Calculated properties

1. triclinic Ba8Al10O5(BO3)12 [P-1], (010) surface, terminated by half a plane of Ba2O2 over half a plane of Ba2O2 and B, from the bulk band edges: DFT (r2SCAN) CBM depth below vacuum -0.35 eV
2. hexagonal thallium(I) arsenate [P6_3], (13-40) surface, terminated by half a plane of Tl2O2 over 2 Tl, AsO3, half a plane of Tl2O2 and 2 Tl, from the bulk band edges: hybrid DFT (HSE06) CBM depth below vacuum 2.44 eV
3. C2H10CdCl4N2 [P21/c], (001) surface, ending in HCl over H, from the bulk band edges: r²SCAN+rVV10 CBM depth below vacuum 3.15 eV
4. orthorhombic LaOS [Cmce], (311) surface, terminated by O2S over La4S2, from the bulk band edges: DFT (r2SCAN) CBM depth below vacuum 2.59 eV